Simulation summary

Task: estimate the PW91 result for low-cristobalite AlO4P [#20] (remark: doubtful: it includes the strain energy of another functional's geometry).
Answer: energy relative to the P3121 structure 5.12 meV/atom